[r2SCAN] Ta at the Σ5 (210)[001] symmetric tilt grain boundary in fcc Cu, substituting for Cu 1.1 Å from the boundary plane, one solute atom per 0.86 nm² (remark: this method missed its lab check): dopant or impurity segregation energy, bulk Cu substitutional site as zero (negative if trapped) = 0.07 eV